Compound, System, Theory, Remark, Result
gas-phase protolysis Pt(MeCp)(CH3)3 + N2H4 → Pt(NH2NH)(MeCp)(CH3)2 + CH4, -, transition-state theory with Eckart tunneling on PBE0-D3(BJ)//ωB97X-D3(BJ), the same calculation in ωB97M-V missed its lab check on rates, log10 of the high-pressure-limit rate constant (cm³ molecule⁻¹ s⁻¹) at 400 °C -27.5
Zn(C2H5)2 on Ir(111) with 4.8 preadsorbed C2H5 per nm², supercell area of 1.03 nm², rev-vdW-DF2, it may split as it lands, smallest bond length between Zn of the adsorbate and Ir of the surface 2.57 angstrom; largest Zn-C bond length inside the adsorbate 2.09 angstrom; longest C–C bond in the adsorbed species 1.52 angstrom
"F-adsorbed Ag(111) (θ = 6.9 F/nm², initially adsorbate-free surface)", "reaction F(g) → F(surface), 0.86 nm² supercell", RPBE//r2SCAN+rVV10, r2SCAN+rVV10 missed its lab check, "integral reaction energy at this coverage, averaged from zero coverage -3.04 eV"
gaseous W(CO)5(py)⁻, "doublet, anion of: pentacarbonyl(pyridine)tungsten", ωB97X-D3(BJ), -, maximum C–W–N valence angle 180 degrees
pristine (-111) facet of m-ZrO2, "Hf atom (in C4H12HfN2; bonded to 2 N, and to 3 O of the surface) of the adsorbed product of the step Hf(NMe2)3* → Hf(NMe2)2* + NMe2* (earlier: Hf(NMe2)4 dissociates at its bond to NMe2), adsorbed at a surface density of 0.75 × 10¹⁴ per cm²", PBEsol ΔSCF on r2SCAN+rVV10 geometries, not checked against measurements; the product may have lower forms; less sure for a transition metal in a compound, shift of the Hf 4f7/2 core-electron binding energy (CEBE) from that of Hf bonded to 4 N in an isolated Hf(NMe2)4 molecule 1.47 eV
amorphous gallium zinc oxide with an atomic Ga:Zn ratio of 5:1, "60 Ga atoms, sample 3, generated by quenching, no defect introduced", r2SCAN meta-GGA, not checked against measurements; a learned potential made the glass, "mean Ga 1s core-level binding-energy shift in the initial-state approximation for the 38 sites bonded to 4 O, with respect to the mean of all Ga sites 0.06 eV; mean Ga 1s core-level binding-energy shift in the initial-state approximation for the 20 sites bonded to 5 O, with respect to the mean of all Ga sites -0.11 eV"
reaction NiCp(NO)* → Ni(cyclo[CCHCHCHCH])(NO)* + H* on Ni-terminated δ-Ni2Si(100) (axes b < a < c) precovered with 4.8 I per nm², supercell area of 1.05 nm², rev-vdW-DF2, -, "dTS(C-H), breaking bond 1.74 angstrom; imaginary frequency of the transition state (magnitude, rigid slab) 713 1/cm; net atomic Bader charges summed over the adsorbate in the transition state -0.16 e; ZPE correction to the forward barrier -0.15 eV"
diamond (C), "boron–carbon defect pair (B_C–C_i), charge 0, spin 1/2, about Cs symmetry, nucleus: C with 4 C at 1.44 to 1.58 Å, 2.2 Å from the atom with the most spin, mean of 2 alike", r2SCAN on HSE06 geometries, in a test radical the isotropic part was over 25% off the all-electron value, isotropic HFCC for ¹³C 75.9 MHz; dipolar ¹³C hyperfine coupling constant T (A∥ = a_iso + 2T) 6.44 MHz